[v2-sregTM] Nb7Ti [I4/mmm], substitutional Hf on the Nb site (site 1 of 3), substitution level 1/28: electronic density of states near the Fermi level (within about 0.4 eV) = 1.525 states/eV per atom
[MS-B86bl] alpha-Ta2C: electronic density of states near the Fermi level (within about 0.4 eV) = 0.272 states/eV per atom
[HSE06] Ti2CSi [P63/mmc], substitutional Ga on the Si site, substitution level 1/8: electronic density of states near the Fermi level (within about 0.4 eV) = 0.295 states/eV per atom
[PBEsol] AuAg12In2Sn [P4mm], neutral Ag vacancy (site 8 of 8), 32-atom cell: electronic density of states near the Fermi level (within about 0.4 eV) = 0.307 states/eV per atom
[PBEsol] Cu2MgSr [P63/mmc], neutral Mg on the Cu site, 32 atoms per supercell: electronic density of states near the Fermi level (within about 0.4 eV) = 0.481 states/eV per atom
[r2SCAN+SOC] Mo3Ti2Si4 [P21/c]: electronic density of states near the Fermi level (within about 0.4 eV) = 0.649 states/eV per atom
[HSE06] MoNb2Ta5C8 [C2/m], substitutional W on the Nb site, substitution level 1/4: electronic density of states near the Fermi level (within about 0.4 eV) = 0.271 states/eV per atom
[vdW-DF-cx] AgIn7 [P-6m2]: electronic density of states near the Fermi level (within about 0.4 eV) = 0.444 states/eV per atom
[r2SCAN+rVV10] PdPt [P-6m2]: electronic density of states near the Fermi level (within about 0.4 eV) = 1.660 states/eV per atom
[SOGGA11] GaFe4Ti3 [P4/mmm] (remark: doubtful): electronic density of states near the Fermi level (within about 0.4 eV) = 0.746 states/eV per atom
[HSE06] ZrNbRh6 [P63/mmc], neutral Nb vacancy, 48-atom cell: electronic density of states near the Fermi level (within about 0.4 eV) = 0.648 states/eV per atom
[LDA] Cu2AuTi [Fm-3m]: electronic density of states near the Fermi level (within about 0.4 eV) = 0.631 states/eV per atom